Formula  System  Method  Remark  Result
hydroxylated α-cristobalite SiO2(101) (single silanols, 4.9 OH/nm²)  band of the antisymmetric N-C stretch of CH3 bonded to N (mixed with the rock of CH3 bonded to C; 2 modes per cell) at the reacting site after the step O-H* + Mo(NtBu)2(NMe2)2 → O-Mo(NtBu)2(NMe2)* + HNMe2, slab model with a cell area of 1.6 nm²  PBEsol  such values missed their lab check in r2SCAN+rVV10; the product may have lower forms  harmonic wavenumber (intensity-weighted mean) 1152 cm-1
Si(110) covered with hydrogen except at the reacting site  band of the Si-H stretch of SiH2 bonded to Cl and Ge (the lower in wavenumber of 2 such; one mode per cell) at the reacting site after the step SiH2Cl2(g) → SiH2Cl* + Cl* (at two bonded surface atoms (bare Si and bare Ge)), slab model with a cell area of 1.3 nm²  PBEsol  the product may have lower forms  harmonic wavenumber 2133 cm-1
hydroxylated (0001) surface of α-Al2O3 at a bridging OH coverage of 15.3 nm⁻²  gain peak (mostly the O-H stretch of hydrogen-bonded OH bonded to two Al; the higher in wavenumber of 2 such) in the infrared difference spectrum (after less before, reacting groups only, field normal to the surface, 20 cm-1 line width) of the step O-H* + MoOCl4 → O-MoOCl3* + HCl, slab model with a cell area of 1.4 nm²  r²SCAN+rVV10  such values missed their lab check in r2SCAN+rVV10; the product may have lower forms  harmonic wavenumber 3717 cm-1
β-phase Si3N4 (0001) surface with areal densities of 6.0 NH2/nm² and 6.0 NH/nm²  band of the scissor of CH2 bonded to two C (one mode per cell) at the reacting site after the step N-H* + Ru(EtCp)(dmpd) → N-Ru(EtCp)* + Hdmpd (dmpd = 2,4-dimethylpentadienyl), slab model with a cell area of 1.5 nm²  r²SCAN+rVV10  such values missed their lab check in r2SCAN+rVV10; the product may have lower forms  harmonic wavenumber 1456 cm-1